First-principles data

| crystal | symmetry | functional | remark | top zone-centre optical mode [cm⁻¹] |
|---|---|---|---|---|
| PbCd2S3 | Imm2 | SevenNet-l3i5 (machine-learned potential) | without LO-TO splitting | 250 |
| TaSbO5 | No. 6 | DFT (PBE) | without LO-TO splitting | 859 |